WIr5Al4 [P4/mmm] | DFT-r2SCAN | theoretical energy gap 0.00 eV
InGeP [P3m1], (0001) in-plane biaxial strain of -1.5% | B1WC | theoretical energy gap 0.95 eV